Compound & Symmetry & System & Theory & Remark & Work function [eV] & lab value \\
\hline
Hf2Ti2Se7Te & Pm & sheet, 2 layers & SCAN+rVV10 & doubtful & 5.33 & - \\
tetragonal HfCuGe₂ (hafnium copper germanide) & P4/nmm & (101) surface plane, d_slab = 10.4 Å & MS-B86bl & - & 4.72 & - \\
monoclinic intermetallic Ba₂PtPd (100) surface & P2₁/m & d_slab = 17.1 Å & WC & - & 1.69 & - \\
rhombohedral intermetallic Ni₆Ga₈Al (101̄1) surface & R3̄ & d_slab = 11.1 Å & HISS & - & 4.64 & - \\
Ag2Cu4Al & R3m & (11-20) surface, 6.8 Å film & r2SCAN+D3(BJ)-ATM & - & 4.26 & - \\
BaSrPt2Ga2 & P-3m1 & (11-20) surface, 10.9 Å film & r2SCAN+SOC & - & 3.09 & - \\
B2 RhGa & Pm-3m & (110) surface, 4.2 Å film & r²SCAN & - & 4.83 & - \\
cubic intermetallic HfFeIrGa (110) surface & F4̄3m & d_slab = 8.7 Å & HSE & doubtful: this k-mesh is coarse for a metal & 4.47 & - \\
trigonal intermetallic IrPt₂ (101̄0) surface & P3̄m1 & d_slab = 16.7 Å & HSE & - & 5.53 & - \\
Mg₂CuNiGe₂ (magnesium copper nickel germanide) & - & (010)-oriented film, ~12 Å slab cut parallel to {001} of the tetragonal parent structure, with In occupying the outermost Mg sites & LDA & - & 4.49 & - \\
orthorhombic ZrMoGe (zirconium molybdenum germanide) & Pnma & (010) surface plane, d_slab = 7.1 Å & GGA-PBEsol & - & 3.94 & - \\
orthorhombic intermetallic Rh₃Ga (100) surface & Pmmn & d_slab = 8.7 Å & r²SCAN & - & 4.82 & - \\
trigonal PbMn₂O₆ (lead manganese oxide) & P3̄1m & (112̄0) surface plane, d_slab = 9.8 Å & GGA-PBEsol & not the ground state & 6.01 & - \\
Sn & Pa-3 & (110) surface, 8.5 Å film & BEEF-vdW & doubtful: the cells may differ in a second way, such as a distortion that only some of them made, so their differences needn't come from the stated change & 4.27 & Sn (phase not stated): work function 4.42 eV (polycrystal, less well substantiated, contact potential difference) \\
orthorhombic intermetallic MoPtPd (110) surface & Imm2 & d_slab = 11.2 Å & GGA-PBEsol & - & 5.22 & - \\
intermetallic Ir₂In₅ & - & (001)-oriented film, around 11 angstroms thick, outermost indium swapped out for lanthanum & optPBE-vdW & - & 4.22 & - \\